Within r2SCAN+rVV10, Bi6 Mn1 Se10 in R3̄m is found to have a mean Bi on-site force constant of 88 N/m, a mean Mn on-site force constant of 50 N/m and a mean Se on-site force constant of 75 N/m.
K1 Nd1 O8 S2 in P1̄ was studied in r²SCAN, where its mean K on-site force constant equals 47 N/m, its mean Nd on-site force constant equals 189 N/m, its mean S on-site force constant equals 1239 N/m and its mean O on-site force constant equals 362 N/m.
Na5MnO4 in Pmn21 was studied in r2SCAN+U, where its mean Na on-site force constant equals 67 N/m, its mean Mn on-site force constant equals 318 N/m and its mean O on-site force constant equals 140 N/m.
As2 O6 Sr1 in P3̄1m was studied in r²SCAN, where its mean Sr on-site force constant equals 110 N/m, its mean As on-site force constant equals 597 N/m and its mean O on-site force constant equals 276 N/m.
Bi1 S3 Sb1 in Pnma was studied in r2SCAN+rVV10, where its mean Bi on-site force constant equals 104 N/m, its mean Sb on-site force constant equals 104 N/m and its mean S on-site force constant equals 86 N/m.
HTB-FeF₃ in Cmcm was studied in r2SCAN+U, where its mean Fe on-site force constant equals 329 N/m and its mean F on-site force constant equals 129 N/m.
Within r²SCAN, Ag2GaAlO4 in P-3m1 is found to have a mean Ag on-site force constant of 150 N/m, a mean Ga on-site force constant of 296 N/m, a mean Al on-site force constant of 277 N/m and a mean O on-site force constant of 239 N/m.
BaSrMn2O6 in P63/mmc was studied in r2SCAN+U, where its mean Ba on-site force constant equals 121 N/m, its mean Sr on-site force constant equals 82 N/m, its mean Mn on-site force constant equals 436 N/m and its mean O on-site force constant equals 191 N/m.
Within r²SCAN, AgBSe2 in I-42d is found to have a mean Ag on-site force constant of 50 N/m, a mean B on-site force constant of 171 N/m and a mean Se on-site force constant of 172 N/m.
stibiocolumbite (NbSbO₄) was studied in r²SCAN, where its mean Nb on-site force constant equals 483 N/m, its mean Sb on-site force constant equals 251 N/m and its mean O on-site force constant equals 205 N/m.
Within r²SCAN, Ba3 O4 Zn1 in R3̄c is found to have a mean Ba on-site force constant of 93 N/m, a mean Zn on-site force constant of 210 N/m and a mean O on-site force constant of 105 N/m.
Within r²SCAN, Mg2 S3 Sr1 in P3̄m1 is found to have a mean Sr on-site force constant of 109 N/m, a mean Mg on-site force constant of 61 N/m and a mean S on-site force constant of 97 N/m.
Cd1 Mg1 Se2 in P4̄m2 was studied in r2SCAN+rVV10, where its mean Mg on-site force constant equals 98 N/m, its mean Cd on-site force constant equals 91 N/m and its mean Se on-site force constant equals 116 N/m.
O7 Rh1 Sb1 Y2 in Imma was studied in r²SCAN, where its mean Y on-site force constant equals 199 N/m, its mean Rh on-site force constant equals 473 N/m, its mean Sb on-site force constant equals 592 N/m and its mean O on-site force constant equals 223 N/m.
Ga8As7N in F-43m was studied in r²SCAN, where its mean Ga on-site force constant equals 155 N/m, its mean As on-site force constant equals 187 N/m and its mean N on-site force constant equals 134 N/m.
As1 Sb1 Sn1 Zn1 in I2₁2₁2₁ was studied in r2SCAN+rVV10, where its mean Zn on-site force constant equals 95 N/m, its mean Sn on-site force constant equals 151 N/m, its mean Sb on-site force constant equals 144 N/m and its mean As on-site force constant equals 139 N/m.